DFT results

drift-diffusion with HSE06 levels and capture coefficients gives Ga₂₁In₁₅N₃₆:Ca (thickness 100 nm, background doping 3e16 cm⁻³) a log10 of the dark current per unit area of -25.9 A/cm².

VASP (PBE, full mesh) predicts that vacancy–N complex in a 7 µm Si layer with a doping concentration of 5 × 10¹⁴ cm⁻³ has a log10 of the dark current per unit area of -16.3 A/cm².